When TiWB$_2$ (Amm2) is calculated with DFT-r2SCAN, the density is 10.28 g/cm3, the mean nearest-neighbor separation is 2.082 Å, the unit-cell parameter a is 3.071 Å, the lattice parameter b is 3.171 Å, the unit-cell parameter c is 8.408 Å and the average of the 7 shortest interatomic distances from the W site is 2.352 Å. When Cd$_3$HgS$_2$Se$_2$ (R3m) is calculated with DFT-HSE06, the calculated band gap is 1.1 eV. As measured, Mg2SiO4 (Pnma) has a formation enthalpy of -2174 kJ/mol (298 K). We ran DFT-PBEsol on magnesium orthosilicate (P$\bar{3}$m1) and found that its ΔE$_f$ is -2.9 eV per atom. When Ga2SSeTe (Cc, No. 9) is calculated with vdW-DF3-opt1, the ΔE$_f$ is -0.5 eV per atom. When Mg2ScPd3 (P4/mmm) is calculated with PET-OMAD-S (machine-learned potential), the V/N is 16 Å3/atom. We ran DFT-PBEsol on Ti$_2$ZnAl$_3$ (Cmmm) (remark: without LO-TO splitting) and found that its highest Γ-point phonon frequency is 341 cm⁻¹. We ran DFT-HSE06 on Zr$_2$O (P$\bar{3}$m1) and found that its V/N is 16 Å3/atom. We ran TPSSh on CuAlSTe (I2$_1$2$_1$2$_1$) and found that its calculated band gap is 1.5 eV.